Calculated properties

r2SCAN run on TaNbO4 (No. 12), partner: Ag(111), face: (1 1 0) finished: work of adhesion to Ag(111) by r2SCAN = 0.64 J/m², wetting ratio with Ag(111) by r2SCAN = 0.35, energy of the interface with Ag(111) by r2SCAN = 1.37 J/m²